First-principles data

1. Cu₂In₂Te₃S [C2], CB electrons: HSE06 + SOC highest power factor over relaxation time (300 K) 3.6 ×10¹⁰ W/(m K² s), highest power factor over relaxation time (600 K) 12 ×10¹⁰ W/(m K² s), highest power factor over relaxation time (900 K) 24 ×10¹⁰ W/(m K² s)
2. Ti₂O(PO₄)₂ [P-1], valence-band holes: HSE06 + SOC (remark: The holes are so heavy that they may hop rather than move in bands, which the calculation assumes) highest power factor over relaxation time (300 K) 3.7 ×10¹⁰ W/(m K² s), highest power factor over relaxation time (600 K) 3.3 ×10¹⁰ W/(m K² s), highest power factor over relaxation time (900 K) 4.5 ×10¹⁰ W/(m K² s)